Calculated properties

formula & case & theory & closest nonbonded contact between adsorbate Si and surface H [Å] \\
\hline
trisilylamine adsorbed on Si(110), with one H on each top Si atom & intact molecule, surface coverage 0.80 nm^-2 & r2SCAN+rVV10 & 2.99 \\